Calculated properties

[LAK ΔSCF on r²SCAN geometries] a-In–Ga–Zn–O with cation ratio In:Ga:Zn = 1:2:1, Zn atom (neighbours O at 1.98, 2.01, 2.06, 2.08 and 2.16 Å; nearest metal Zn at 2.99 Å), defect-free quenched configuration #5 (remark: not checked against measurements; a learned potential made the glass): core-level Zn 2p binding-energy shift (relative to its element's mean in the defect-free film) = -0.45 eV
[HSE06 on r²SCAN geometries] amorphous Ga-Zn-O with Ga:Zn = 1:2, O atom (bonded to 2 Ga and 2 Zn; 3.63 Å from the defect) at an O vacancy holding two H (charge +2; as one H on metal and a hydroxyl; the missing O was bonded to 1 Ga and 3 Zn; nearest metals Ga at 1.7 Å, Zn at 2.1 Å, Zn at 2.3 Å, Zn at 2.9 Å and Ga at 3.4 Å) (remark: such values missed their lab check; a learned potential made the glass): quadrupole coupling C_Q of ¹⁷O = -2.52 MHz